Calculated properties

CdI2-type NiO<sub>2</sub>, +1% (0001) biaxial strain; PBE+D3(BJ); total energy per atom referenced to zero strain 2.238 meV atom⁻¹; average in-plane normal stress (+ tensile, − compressive) 3.736 GPa
B1 CaS, +6.75% shear deformation between [110] and [001]; PBE; total energy per atom referenced to zero strain 11.10 meV atom⁻¹; τ 2.255 GPa
ScTeCl, 2D slab, in-plane uniaxial ε = +1.2%, ⊥ shortest lattice translation; r2SCAN; total energy per atom referenced to zero strain 0.126 meV atom⁻¹; in-plane uniaxial stress (+ tensile, − compressive) 0.071 N/m
3C-SiC (space group F-43m), +0.75% (110) biaxial strain; EDIP (force field); total energy per atom referenced to zero strain 1.787 meV atom⁻¹; average in-plane normal stress (+ tensile, − compressive) 3.657 GPa